HSE06 run on AuCuTeSe3 (space group P21/m) (remark: doubtful) finished: theoretical maximum bandgap in the neighbourhood of the Fermi energy = 0.399 eV, theoretical gap between the highest occupied and lowest unoccupied levels = 0.399 eV
HSE06 run on Bi2Si3O9 (space group P63/m), Ag(Bi) defect, 1 in 4 finished: theoretical maximum bandgap in the neighbourhood of the Fermi energy = 3.752 eV, theoretical gap between the highest occupied and lowest unoccupied levels = 1.246 eV, total spin magnetic moment of the cell = 2 Bohr magnetons, maximum spin magnetic moment on a single atom = 0.699 Bohr magnetons